Cd₅STe₃Se (Pm, monoclinic) by DFT (PBEsol) -> computed energy band gap 0.19 eV
Ag2GeS2Se (Cmc21) by GW (G₀W₀@PBEsol) -> computed energy band gap 1.19 eV
MgHg₄STe₄ (I4̄m2, tetragonal), (100) surface plane, 6.8 Å film by PBEsol+D3 -> computed energy band gap 0.93 eV
Ca₂Ti₃O₈ (C2/m, monoclinic), (110) surface plane, 15.7 Å film by hybrid DFT (HSE06) -> computed energy band gap 4.47 eV
Ti₂TaZn (P4/mmm, tetragonal), (110) surface plane, 4.5 Å film by PBEsol+DMFT -> computed energy band gap 0.00 eV
MgBe₂N₂ (P3̄m1, trigonal), (101̄1) surface plane, 9.1 Å film by DFT (r2SCAN) -> computed energy band gap 3.17 eV
KAgF₆ (R3̄m, rhombohedral), (112̄0) surface plane, 11.5 Å film by hybrid DFT (HSE06) -> computed energy band gap 3.50 eV
VSCl (C2/m, monoclinic), 2D sheet, 2 layers by HSE12s (remark: doubtful: the cells may be in different spin or electronic states, so their differences needn't come from the stated change) -> computed energy band gap 2.53 eV
VPt2S3Se3 (Cm) by HSE06+D3(BJ) -> computed energy band gap 0.70 eV
Si2Ge3C3 (Cm) by LC-ωPBE -> computed energy band gap 5.66 eV
Pt₂Al, thin (100)-oriented layer, about 11 Å thick by HISS -> computed energy band gap 0.00 eV
CsF₂ (I4/mmm, tetragonal) by hybrid DFT (HSE06) -> computed energy band gap 0.00 eV
Ti₂ZnN MAX phase by GAM -> computed energy band gap 0.00 eV
RhPt8Pd2 (C2/m), (100) surface, 6.8 Å film by DFT-LDA -> computed energy band gap 0.00 eV
Hf₂Pt₃ (I4/mmm, tetragonal), (001) surface plane, 14.6 Å film by hybrid DFT (HSE06) -> computed energy band gap 0.00 eV
TlBO3 (R-3c) by mBJ -> computed energy band gap 2.12 eV